| Crystal | Space group | Case | Functional | Remark | Result |
|---|---|---|---|---|---|
| amorphous Ga-Zn-O with Ga:Zn = 2:1 | - | Ga atom (neighbours O at 1.78, 1.85 and 1.86 Å; H at 1.57 Å; nearest metal Zn at 2.83 Å; 1.57 Å from the defect) at an O vacancy holding two H (charge 0; as two H on metals; the missing O was bonded to 2 Ga and 1 Zn; nearest metals Ga at 1.7 Å, Zn at 1.8 Å, Ga at 2.1 Å, Ga at 3.0 Å and Ga at 3.3 Å) | LAK ΔSCF on r2SCAN geometries | not checked against measurements; a learned potential made the glass | Ga 2p BE shift vs. mean Ga BE of the defect-free film -0.72 eV |
| amorphous In-Ga-Zn oxide (In:Ga:Zn = 1:1:2) | - | Ga atom (neighbours O at 1.86, 1.93, 2.01 and 2.02 Å; H at 1.64 Å; nearest metal Zn at 3.11 Å; 1.64 Å from the defect) at interstitial H (charge -1; as H on metal; nearest metals Ga at 1.6 Å, In at 2.2 Å, Zn at 2.6 Å, Zn at 2.7 Å and Ga at 3.6 Å) | LAK ΔSCF on r2SCAN geometries | not checked against measurements; a learned potential made the glass; usually not the lowest form at this charge; includes a lasting rearrangement of the glass; without the cell's charged background, about 0.2 eV higher per unit of positive charge | Ga 2p BE shift vs. mean Ga BE of the defect-free film -0.18 eV |
| SiO₂ on polar-face GaN | - | Ga atom (bonded to 3 O at 1.76 to 2.05 Å and 1 N at 1.96 Å; 1.8 Å from the defect's centre; 1.4 Å into the amorphous SiO2 from the interface at the N face (000-1) of GaN) at an O vacancy (charge +2; 1.7 Å into the amorphous SiO2 from the interface at the N face (000-1) of GaN) in a stack | r2SCAN ΔSCF on HSE06 geometries | atoms' shifts narrowly missed their lab check; one small model of the interface; atoms move off their sites | Ga 2p core-level shift relative to the same atom in the defect-free structure 2.58 eV |
| amorphous 10:1:1 indium-gallium-zinc oxide | - | metal with a share of the trapped electrons at an O vacancy holding one H (charge -1; with two electrons trapped on metals) | r2SCAN ΔSCF | not checked against measurements; a learned potential made the glass; without the cell's charged background, about 0.2 eV higher per unit of positive charge; most sites may ionize in a larger cell; some sites aren't minima in HSE06; some sites include a lasting rearrangement of the glass; most sites are probably less stable than at charge +1 | mean Ga 2p core-level binding-energy shift over 7 Ga sites (relative to the Ga mean in the defect-free film) -0.40 eV; minimum Ga 2p core-level shift (CLS) across 7 Ga sites, referenced to the mean Ga binding energy in the defect-free film -0.67 eV; Ga 2p core-level binding energy shift relative to the Ga average in the defect-free film (maximum over 7 sites where the atom is Ga) 0.05 eV; mean In 3d core-level binding-energy shift over 33 In sites (relative to the In mean in the defect-free film) -0.32 eV; minimum In 3d core-level shift (CLS) across 33 In sites, referenced to the mean In binding energy in the defect-free film -1.03 eV; In 3d core-level binding energy shift relative to the In average in the defect-free film (maximum over 33 sites where the atom is In) 0.08 eV |
| amorphous Al₂O₃ on the (-201) surface of β-Ga₂O₃ | - | Ga atom (bonded to 1 H at 1.58 Å and 3 O at 1.88 to 1.93 Å; bonded to the added H; 0.2 Å into the β-Ga2O3 from the interface) at interstitial H (charge -1; 1.1 Å into the amorphous Al2O3 from the interface) in a stack | HSE06 ΔSCF | atoms' shifts narrowly missed their lab check; one small model of the interface; the glass has partly ordered | Ga 2p XPS binding-energy shift relative to the mean peak position in defect-free β-Ga₂O₃ -1.05 eV |
| amorphous In-Ga-Zn oxide (In:Ga:Zn = 1:4:1) | - | Ga atom (neighbours O at 1.81, 1.81, 1.83 and 1.85 Å; nearest metal Ga at 2.83 Å), defect-free, quenched sample 8 | HSE06 ΔSCF on r2SCAN geometries | not checked against measurements; a learned potential made the glass | Ga 2p BE shift vs. mean Ga BE of the defect-free film 0.08 eV |
| Al2SiO5 on GaN(0001) | - | Ga atom (bonded to 3 N at 1.87 to 1.89 Å and 1 H at 1.95 Å; bonded to the added H; 3.4 Å into the GaN from the interface at the N face (000-1) of GaN) at interstitial H (charge +1; 5.4 Å into the GaN from the interface at the N face (000-1) of GaN) in a stack | r2SCAN ΔSCF on HSE06 geometries | atoms' shifts narrowly missed their lab check; one small model of the interface | Ga 2p core-level shift relative to the same atom in the defect-free structure 1.21 eV |
| amorphous 2:1:3 indium-gallium-zinc oxide | - | Ga atom (with a share of the trapped electrons; neighbours O at 1.87, 1.88 and 1.92 Å; nearest metal Zn at 2.39 Å; 3.56 Å from the defect) at an O vacancy holding one H (charge -1; as H on metal; the missing O was bonded to 1 In and 3 Zn; nearest metals Zn at 2.0 Å, Zn at 2.2 Å, In at 2.2 Å, Zn at 2.4 Å and Zn at 3.2 Å) | HSE06 ΔSCF on r2SCAN geometries | not checked against measurements; a learned potential made the glass; it may ionize in a larger cell; metals trap two of the electrons, and in HSE06 such forms are almost never as stable as charge +1; without the cell's charged background, about 0.2 eV higher per unit of positive charge | Ga 2p BE shift vs. mean Ga BE of the defect-free film -0.73 eV |
| amorphous Ga-Zn-O with Ga:Zn = 5:1 | - | Ga atom (with a share of the trapped electrons; neighbours O at 1.88, 1.92 and 1.95 Å; nearest metal Ga at 2.49 Å; 4.66 Å from the defect) at interstitial H (charge -1; as a hydroxyl; nearest metals Ga at 2.4 Å, Ga at 2.5 Å, Ga at 2.6 Å, Ga at 2.6 Å and Ga at 2.9 Å) | HSE06 ΔSCF on r2SCAN geometries | not checked against measurements; a learned potential made the glass; metals trap two of the electrons; includes a lasting rearrangement of the glass; without the cell's charged background, about 0.2 eV higher per unit of positive charge | Ga 2p BE shift vs. mean Ga BE of the defect-free film -0.19 eV |
| amorphous In-Ga oxide (In:Ga = 1:2) | - | Ga atom (neighbours O at 1.91, 1.97, 2.04, 2.09 and 2.34 Å; H at 1.65 Å; nearest metal Ga at 3.04 Å; 1.65 Å from the defect) at interstitial H (charge -1; as H on metal; nearest metals Ga at 1.7 Å, Ga at 1.9 Å, In at 3.3 Å, Ga at 3.4 Å and Ga at 3.4 Å) | LAK ΔSCF on r2SCAN geometries | not checked against measurements; a learned potential made the glass; usually not the lowest form at this charge; without the cell's charged background, about 0.2 eV higher per unit of positive charge | Ga 2p BE shift vs. mean Ga BE of the defect-free film -0.25 eV |
| GaSb | - | Hᵢ–V_Sb pair, charge +2, atom: Ga with 1 H at 1.59 Å and 3 Sb at 2.66 Å, 1.6 Å from the defect | HSE06 ΔSCF on r2SCAN geometries | such values missed their lab check, which had only other elements; one k-point can split like atoms by about 0.3 eV | binding-energy shift of the Ga 2p photoemission peak from its position in the defect-free material 0.22 eV |
| amorphous InGaZnO₄ quenched at 270 K/ps | - | Ga atom (neighbours O at 1.87, 1.87 and 1.91 Å; H at 1.51 Å; nearest metal In at 2.96 Å; 1.51 Å from the defect) at an O vacancy with one H 4.0 Å away (charge -1; as H on metal; the missing O was bonded to 2 In and 1 Ga; the metals nearest to the vacant site are Zn at 1.7 Å, In at 2.0 Å, In at 2.5 Å, Zn at 3.0 Å and Ga at 3.5 Å) | LAK ΔSCF on r2SCAN geometries | not checked against measurements; a learned potential made the glass; it may ionize in a larger cell; metals trap two of the electrons, and in HSE06 such forms are almost never as stable as charge +1; without the cell's charged background, about 0.2 eV higher per unit of positive charge | Ga 2p BE shift vs. mean Ga BE of the defect-free film -0.20 eV |
| pseudomorphic Al0.25Ga0.75N on GaN(0001) | - | Ga atom (bonded to 3 N at 1.93 Å; 2.0 Å from the defect's centre; 6.2 Å into the GaN from the interface at the Ga face (0001) of GaN) at an N vacancy (charge +1; 6.2 Å into the GaN from the interface at the N face (000-1) of GaN) in a stack | PBEsol ΔSCF on HSE06 geometries | atoms' shifts narrowly missed their lab check; one small model of the interface; the alloy is an ordered stand-in | shift in the gallium 2p core-electron binding energy from its mean inside the pristine GaN 0.52 eV; gallium 2p chemical shift excluding final-state screening, referred to the average photoemission line inside the GaN without the defect 0.90 eV; Ga 2p core-level shift due to final-state screening, measured from the interior average of the GaN with the defect absent -0.38 eV |
| amorphous Ga-Zn-O with Ga:Zn = 1:2 | - | Ga atom (neighbours O at 1.82, 1.85 and 1.89 Å; H at 1.55 Å; nearest metal Zn at 2.97 Å; 1.55 Å from the defect) at an O vacancy holding two H (charge 0; as two H on metals; the missing O was bonded to 2 Ga and 1 Zn; nearest metals Zn at 1.7 Å, Ga at 2.3 Å, Ga at 2.3 Å, Zn at 3.4 Å and Ga at 3.4 Å) | r2SCAN ΔSCF | not checked against measurements; a learned potential made the glass | Ga 2p BE shift vs. mean Ga BE of the defect-free film 0.05 eV |
| amorphous In-Ga-O with In:Ga = 3:1 | - | Ga atom (neighbours O at 1.83, 1.83, 1.84 and 1.87 Å; nearest metal Ga at 3.14 Å), defect-free, quenched sample 6 | r2SCAN ΔSCF | not checked against measurements; a learned potential made the glass | Ga 2p BE shift vs. mean Ga BE of the defect-free film -0.10 eV |
| amorphous In-Ga-O with In:Ga = 1:1 | - | Ga atom (neighbours O at 1.83, 1.86, 1.86 and 1.89 Å; nearest metal Ga at 3.16 Å; 3.61 Å from the defect) at interstitial H (charge +1; as a hydroxyl; nearest metals Ga at 2.5 Å, In at 2.7 Å, In at 2.7 Å, Ga at 2.8 Å and In at 3.1 Å) | r2SCAN ΔSCF | not checked against measurements; a learned potential made the glass; without the cell's charged background, about 0.2 eV higher per unit of positive charge | Ga 2p BE shift vs. mean Ga BE of the defect-free film 0.24 eV |
| amorphous Ga-Zn-O with Ga:Zn = 1:5 | - | Ga atom (neighbours O at 1.81, 1.83 and 1.86 Å; H at 1.64 Å; nearest metal Zn at 2.88 Å; 1.64 Å from the defect) at an O vacancy holding two H (charge +2; as one H on metal and a hydroxyl; the missing O was bonded to 1 Ga and 3 Zn; nearest metals Ga at 1.7 Å, Zn at 2.1 Å, Zn at 2.1 Å, Zn at 2.3 Å and Zn at 3.4 Å) | LAK ΔSCF on r2SCAN geometries | not checked against measurements; a learned potential made the glass; without the cell's charged background, about 0.2 eV higher per unit of positive charge | Ga 2p BE shift vs. mean Ga BE of the defect-free film 0.14 eV |
| amorphous 1:3:6 indium-gallium-zinc oxide | - | metal atom (of those within 4 Å) whose 1s level changes most at an O vacancy (charge +2) | r2SCAN ΔSCF | not checked against measurements; a learned potential made the glass; without the cell's charged background, about 0.2 eV higher per unit of positive charge; most sites include a lasting rearrangement of the glass | mean Ga 2p core-level binding-energy shift over 7 Ga sites (relative to the Ga mean in the defect-free film) 0.42 eV; minimum Ga 2p core-level shift (CLS) across 7 Ga sites, referenced to the mean Ga binding energy in the defect-free film -0.18 eV; Ga 2p core-level binding energy shift relative to the Ga average in the defect-free film (maximum over 7 sites where the atom is Ga) 0.78 eV; mean In 3d core-level binding-energy shift over 6 In sites (relative to the In mean in the defect-free film) 0.47 eV; minimum In 3d core-level shift (CLS) across 6 In sites, referenced to the mean In binding energy in the defect-free film 0.14 eV; In 3d core-level binding energy shift relative to the In average in the defect-free film (maximum over 6 sites where the atom is In) 0.67 eV |
| amorphous Ga-Zn oxide (Ga:Zn = 1:1) | - | Ga atom (neighbours O at 1.80, 1.88, 1.88 and 1.88 Å; nearest metal Zn at 2.96 Å), defect-free, quenched sample 7 | LAK ΔSCF on r2SCAN geometries | not checked against measurements; a learned potential made the glass | Ga 2p BE shift vs. mean Ga BE of the defect-free film -0.14 eV |
| Al₂O₃/In₀.₅Ga₀.₅As(110) | - | Ga atom (bonded to 1 F at 2.02 Å and 3 As at 2.43 to 2.50 Å; bonded to the added F; 1.4 Å into the In0.5Ga0.5As from the interface) at a Ga dangling bond (backed by three As) with added F (charge 0; 0.6 Å into the In0.5Ga0.5As from the interface) in a stack | PBEsol ΔSCF on HSE06 geometries | atoms' shifts narrowly missed their lab check; one small model of the interface; the alloy is an ordered stand-in | Ga 2p core-level shift relative to the same atom in the defect-free structure 0.73 eV; initial-state Ga 2p binding energy shift relative to the same atom in the defect-free structure 0.49 eV; final-state (screening) contribution to the Ga 2p binding energy shift relative to the same atom in the defect-free structure 0.24 eV |
| amorphous In-Ga-Zn oxide (In:Ga:Zn = 2:3:1) | - | Ga atom (with a share of the trapped electrons; neighbours O at 1.89, 1.91 and 1.96 Å; nearest metal Ga at 2.49 Å; 2.65 Å from the defect) at interstitial H (charge -1; as a hydroxyl; nearest metals In at 2.3 Å, Ga at 2.5 Å, Ga at 2.6 Å, Ga at 2.7 Å and Zn at 3.0 Å) | HSE06 ΔSCF on r2SCAN geometries | not checked against measurements; a learned potential made the glass; metals trap two of the electrons, and in HSE06 such forms are almost never as stable as charge +1; includes a lasting rearrangement of the glass; without the cell's charged background, about 0.2 eV higher per unit of positive charge | Ga 2p BE shift vs. mean Ga BE of the defect-free film -0.43 eV |
| zinc-blende GaP | F-43m | S on P's site, charge +1, atom: Ga with 3 P at 2.34 Å and 1 S at 2.45 Å, 2.5 Å from the defect | HSE06 ΔSCF on r2SCAN geometries | such values missed their lab check, which had only other elements; one k-point can split like atoms by about 0.3 eV | binding-energy shift of the Ga 2p photoemission peak from its position in the defect-free material 0.71 eV |
| amorphous 3:2:1 indium-gallium-zinc oxide | - | Ga atom (with a share of the trapped electrons; neighbours O at 1.88, 1.91 and 1.93 Å; nearest metal In at 2.96 Å; 1.59 Å from the defect) at an O vacancy (charge 0; the missing O was bonded to 3 In and 1 Ga; nearest metals Ga at 1.6 Å, In at 2.0 Å, In at 2.6 Å, In at 2.6 Å and In at 3.6 Å) | LAK ΔSCF on r2SCAN geometries | not checked against measurements; a learned potential made the glass | Ga 2p BE shift vs. mean Ga BE of the defect-free film -0.80 eV |
| amorphous In-Ga-Zn oxide (In:Ga:Zn = 1:1:4) | - | Ga atom (neighbours O at 1.83, 1.85 and 1.87 Å; H at 1.61 Å; nearest metal Zn at 2.97 Å; 1.61 Å from the defect) at an O vacancy holding one H (charge -1; as H on metal; the missing O was bonded to 1 In, 1 Ga and 2 Zn; nearest metals Ga at 1.9 Å, Zn at 2.1 Å, In at 2.4 Å, Zn at 2.6 Å and In at 3.3 Å) | LAK ΔSCF on r2SCAN geometries | not checked against measurements; a learned potential made the glass; it may ionize in a larger cell; metals trap two of the electrons, and in HSE06 such forms are almost never as stable as charge +1; without the cell's charged background, about 0.2 eV higher per unit of positive charge | Ga 2p BE shift vs. mean Ga BE of the defect-free film 0.21 eV |
| Si₃N₄ on polar-face Al₀.₂₅Ga₀.₇₅N | - | Ga atom (bonded to 3 N at 2.01 to 2.03 Å; 1.8 Å from the defect's centre; 5.8 Å into the Al0.25Ga0.75N from the interface at the metal face (0001) of Al0.25Ga0.75N) at an N vacancy (charge 0; spin moment 1 μB; 5.8 Å into the Al0.25Ga0.75N from the interface at the N face (000-1) of Al0.25Ga0.75N) in a stack | r2SCAN ΔSCF on HSE06 geometries | atoms' shifts narrowly missed their lab check; one small model of the interface; the mean of any spin-split line | Ga 2p core-level shift relative to the same atom in the defect-free structure -0.76 eV |
| GaN | - | Gaᵢ–Cd_Ga pair, charge 0, atom: Ga with 3 N at 1.93 to 2.07 Å, 5 Ga at 2.27 to 2.59 Å and 1 Cd at 2.71 Å, part of the defect | PBEsol ΔSCF on r2SCAN geometries | such values missed their lab check, which had only other elements | binding-energy shift of the Ga 2p photoemission peak from its position in the defect-free material 0.08 eV |
| amorphous 1:2:1 indium-gallium-zinc oxide | - | Ga atom (neighbours O at 1.90, 1.92, 1.99 and 2.01 Å; H at 1.63 Å; nearest metal Ga at 2.84 Å; 1.63 Å from the defect) at interstitial H (charge -1; as H on metal; nearest metals Ga at 1.6 Å, Ga at 1.8 Å, Ga at 2.8 Å, In at 3.0 Å and Ga at 3.2 Å) | r2SCAN ΔSCF | not checked against measurements; a learned potential made the glass; usually not the lowest form at this charge; without the cell's charged background, about 0.2 eV higher per unit of positive charge | Ga 2p BE shift vs. mean Ga BE of the defect-free film -0.64 eV |
| GaAs | - | Cd_Ga, charge -1, atom: Ga with 4 As at 2.41 to 2.47 Å, 4.0 Å from the defect | r2SCAN ΔSCF | such values missed their lab check, which had only other elements; one k-point can split like atoms by about 0.3 eV | binding-energy shift of the Ga 2p photoemission peak from its position in the defect-free material -0.28 eV; initial-state contribution to the Ga 2p core-level shift relative to the perfect crystal -0.28 eV; final-state contribution to the Ga 2p core-level shift relative to the perfect crystal 0.00 eV |
| Al₂O₃/GaN(0001) | - | Ga atom (bonded to 3 N at 1.93 to 1.97 Å; 1.9 Å from the defect's centre; 1.7 Å into the GaN from the interface at the N face (000-1) of GaN) at an N vacancy (charge +1; 0.9 Å into the GaN from the interface at the N face (000-1) of GaN) in a stack | r2SCAN ΔSCF on HSE06 geometries | atoms' shifts narrowly missed their lab check; one small model of the interface; the glass has partly ordered | shift in the gallium 2p core-electron binding energy from its mean inside the pristine GaN 0.47 eV |
| amorphous In-Ga-O with In:Ga = 2:1 | - | Ga atom (neighbours O at 1.91, 1.92, 1.94 and 2.08 Å; H at 1.65 Å; nearest metal In at 3.15 Å; 1.65 Å from the defect) at an O vacancy holding one H (charge -1; as H on metal; the missing O was bonded to 1 In and 2 Ga; nearest metals Ga at 1.8 Å, Ga at 2.0 Å, In at 2.4 Å, Ga at 2.8 Å and In at 3.1 Å) | HSE06 ΔSCF on r2SCAN geometries | not checked against measurements; a learned potential made the glass; it may ionize in a larger cell; metals trap two of the electrons, and in HSE06 such forms are almost never as stable as charge +1; without the cell's charged background, about 0.2 eV higher per unit of positive charge | Ga 2p BE shift vs. mean Ga BE of the defect-free film -0.29 eV |
| amorphous 3:1:1 indium-gallium-zinc oxide | - | Ga atom (with a share of the trapped electrons; neighbours O at 1.87, 1.87 and 1.93 Å; nearest metal In at 2.65 Å; 3.41 Å from the defect) at interstitial H (charge -1; as a hydroxyl; nearest metals Ga at 2.4 Å, In at 2.5 Å, In at 2.6 Å, Ga at 2.9 Å and In at 3.1 Å) | r2SCAN ΔSCF | not checked against measurements; a learned potential made the glass; it may ionize in a larger cell; metals trap two of the electrons, and in HSE06 such forms are almost never as stable as charge +1; includes a lasting rearrangement of the glass; without the cell's charged background, about 0.2 eV higher per unit of positive charge | Ga 2p BE shift vs. mean Ga BE of the defect-free film -0.70 eV |
| a-Ga₂O₃ | - | Ga atom (with a share of the trapped electrons; neighbours O at 1.89, 1.98 and 2.02 Å; nearest metal Ga at 2.52 Å; 1.69 Å from the defect) at an O vacancy (charge 0; the missing O was bonded to 3 Ga; nearest metals Ga at 1.4 Å, Ga at 1.7 Å, Ga at 2.3 Å, Ga at 3.3 Å and Ga at 3.4 Å) | LAK ΔSCF on r2SCAN geometries | not checked against measurements; a learned potential made the glass; includes a lasting rearrangement of the glass | Ga 2p BE shift vs. mean Ga BE of the defect-free film -0.67 eV |